{"compound": "Zr3MoRh2", "space_group": "P-3m1", "system": "Au substituting for Rh (site 1 of 3), 1 in 12", "method": "r²SCAN+SOC", "energy of substitution [eV]": 0.81}
{"compound": "CsCl-type cobalt monosilicide", "system": "Nb atom occupying a Co lattice site, 1 out of 16", "method": "MACE-MPA-0 (machine-learned potential)", "energy of substitution [eV]": 1.12}
{"compound": "ordered Ga0.75Al0.25P", "space_group": "I2_12_12_1", "system": "In atom occupying an Al lattice site, 1 out of 4", "method": "r2SCAN meta-GGA", "energy of substitution [eV]": 0.92}
{"compound": "ordered Ge0.375Si0.625", "space_group": "I-42m", "system": "N atom occupying a Ge lattice site (site 1 of 2), 1 out of 12", "method": "HSE06 hybrid DFT", "remark": "doubtful: it includes the strain energy of another functional's geometry", "energy of substitution [eV]": 1.94}
{"compound": "Fe4Sr4O11", "space_group": "Cmmm", "system": "S atom occupying an O lattice site (site 1 of 3), 1 out of 22", "method": "HSE06 hybrid DFT", "remark": "not the ground state", "energy of substitution [eV]": 3.62}
{"compound": "AlIn5P3As3", "space_group": "P1", "system": "Sb atom occupying a P lattice site (site 3 of 3), 1 out of 6", "method": "HSE06 hybrid DFT", "remark": "doubtful: it includes the strain energy of another functional's geometry", "energy of substitution [eV]": 0.69}
{"compound": "fergusonite YNbO4", "space_group": "C2/c", "system": "Bi substituting for Nb, 1 in 4", "method": "SevenNet-0+D3(BJ) (machine-learned potential)", "energy of substitution [eV]": 6.55}
{"compound": "titanium disilicide", "space_group": "P3_212", "system": "Nb atom occupying a Ti lattice site, 1 out of 9", "method": "DFT-LDA", "remark": "doubtful: it includes the strain energy of another functional's geometry", "energy of substitution [eV]": -0.07}